Compound & Symmetry & Case & Functional & Result \\
\hline
Sr2AsBr & R-3m & - & PBEsol & lowest optical phonon at the zone centre (negative if imaginary) 66.54 cm⁻¹; mean electronic relative permittivity 6.061; long-wavelength refractive index (mean over directions) 2.462 \\
HfPbS$_3$Te & P3m1 & - & r2SCAN+rVV10 & lowest optical phonon at the zone centre (negative if imaginary) 13.13 cm⁻¹ \\
CuSiSbS & R3m & - & r2SCAN & lowest optical phonon at the zone centre (negative if imaginary) 62.85 cm⁻¹ \\
lithium barium zirconium sulfide (Li$_2$Ba$_2$ZrS$_5$) & C2/m & - & PET-MAD-S 1.6 (machine-learned potential) & lowest optical phonon at the zone centre (negative if imaginary) 35.54 cm⁻¹ \\
intermetallic Ti$_4$Al$_3$ & P6/mmm & [1-100]–[0001] shear strain: +4.5% & HSE06 & lowest optical phonon at the zone centre (negative if imaginary) 149.0 cm⁻¹ \\
Cd$_3$STe$_2$ & Imm2 & - & BEEF-vdW & lowest optical phonon at the zone centre (negative if imaginary) 38.97 cm⁻¹ \\
intermetallic CaPdSn & P4/nmm & with the lattice vectors of CaNiSn & r2SCAN & lowest optical phonon at the zone centre (negative if imaginary) 64.64 cm⁻¹ \\
intermetallic TiAuZnSn & Pmmm & - & vdW-DF & lowest optical phonon at the zone centre (negative if imaginary) 41.51 cm⁻¹ \\
Cd$_5$SeTe$_4$ & R3m & (0001)-plane biaxial strain: -1% & PET-OMat-S (machine-learned potential) & lowest optical phonon at the zone centre (negative if imaginary) 20.62 cm⁻¹ \\
WZ InAs & - & uniaxially strained by +2% along [11-20], zero transverse strain & PBEsol & lowest optical phonon at the zone centre (negative if imaginary) 39.21 cm⁻¹ \\
intermetallic HfIrRh$_2$ & P4/mmm & - & PET-OMAD-S (machine-learned potential) & lowest optical phonon at the zone centre (negative if imaginary) 120.9 cm⁻¹ \\
zirconium sulfide (ZrS) & I4$_1$md & - & PBEsol & lowest optical phonon at the zone centre (negative if imaginary) 165.6 cm⁻¹ \\